First-principles data

When gaseous HfH(vinyl)3 (name: hydridotrivinylhafnium) is calculated with ωB97M-V//ωB97X-D3(BJ) (remark: not checked against measurements), the vertical IP is 9.66 eV, the adiabatic ionization energy (rearranged cation) is 6.53 eV, the adiabatic electron affinity (rearranged anion) is 0.24 eV and the vertical detachment energy (VDE) of the structurally rearranged anion is 0.49 eV.

When gaseous Si(OH)(OEt)3 (name: triethoxy(hydroxy)silane) is calculated with PBE0-D3(BJ)//ωB97X-D3(BJ) (remark: not checked against measurements), the vertical IP is 9.66 eV and the adiabatic ionization energy is 9.19 eV.

When gaseous TaMe2 (name: dimethyltantalum) is calculated with r²SCAN-D4//ωB97X-D3(BJ) (remark: not checked against measurements), the vertical IP is 6.66 eV, the adiabatic ionization energy is 6.51 eV and the vertical electron affinity is 0.25 eV.

When gaseous GeCl3(NCO) (name: trichloro(isocyanato)germane) is calculated with PBE0-D3(BJ)//ωB97X-D3(BJ) (remark: not checked against measurements), the vertical IP is 11.25 eV, the adiabatic ionization energy is 10.89 eV, the vertical electron affinity is 0.63 eV, the adiabatic electron affinity (EA_a) is 1.99 eV and the anion vertical electron detachment energy (VEDE) is 3.68 eV.

We ran ωB97M-V//ωB97X-D3(BJ) on gaseous Zn(NiPr2) (name: (diisopropylamido)zinc) (remark: not checked against measurements) and found that its vertical IP is 7.22 eV, its vertical electron affinity is 1.05 eV, its adiabatic electron affinity (EA_a) is 1.32 eV and its anion vertical electron detachment energy (VEDE) is 1.69 eV.

We ran ωB97M-V//ωB97X-D3(BJ) on gaseous TiF4(PMe3) (name: tetrafluoro(trimethylphosphine)titanium) (remark: not checked against measurements) and found that its vertical IP is 9.73 eV, its adiabatic ionization potential (cation consists of loosely bound fragments) is 7.94 eV, its vertical electron affinity is 0.41 eV, its adiabatic electron affinity (EA_a) is 1.33 eV and its anion vertical electron detachment energy (VEDE) is 2.13 eV.

When gaseous GeMe3(OCH2CF3) (name: trimethyl(2,2,2-trifluoroethoxy)germane) is calculated with PBE0-D3(BJ)//ωB97X-D3(BJ) (remark: not checked against measurements), the vertical IP is 9.52 eV and the adiabatic ionization energy is 9.09 eV.

We ran ωB97M-V//ωB97X-D3(BJ) on gaseous Pd(allyl)(NH2) (name: (allyl)(amido)palladium) (remark: not checked against measurements) and found that its vertical IP is 7.88 eV, its adiabatic ionization energy is 7.34 eV, its vertical electron affinity is 0.17 eV, its adiabatic electron affinity (EA_a) is 0.74 eV and its anion vertical electron detachment energy (VEDE) is 1.16 eV.

When gaseous IrFCl (name: chlorofluoroiridium) is calculated with B2GP-PLYP-D3(BJ)//ωB97X-D3(BJ) (remark: not checked against measurements), the vertical IP is 10.20 eV, the adiabatic ionization energy is 10.16 eV, the vertical electron affinity is 2.75 eV, the adiabatic electron affinity (EA_a) is 2.84 eV and the anion vertical electron detachment energy (VEDE) is 2.96 eV.

We ran B2GP-PLYP-D3(BJ)//ωB97X-D3(BJ) on gaseous Ir(CO)2 (name: dicarbonyliridium) (remark: not checked against measurements) and found that its vertical IP is 8.61 eV, its adiabatic electron affinity (EA_a) is 2.37 eV and its anion vertical electron detachment energy (VEDE) is 2.97 eV.

When gaseous Cu(OtBu) (name: (tert-butoxo)copper) is calculated with B2GP-PLYP-D3(BJ)//ωB97X-D3(BJ) (remark: not checked against measurements), the vertical IP is 8.43 eV, the adiabatic ionization energy is 8.22 eV, the vertical electron affinity is 0.99 eV, the adiabatic electron affinity (EA_a) is 1.05 eV and the anion vertical electron detachment energy (VEDE) is 1.18 eV.

When gaseous AlH2(NiPr2) (name: (diisopropylamido)dihydridoaluminium) is calculated with r²SCAN-D4//ωB97X-D3(BJ) (remark: this method's mean absolute error is over its lab check's limit), the vertical IP is 7.91 eV.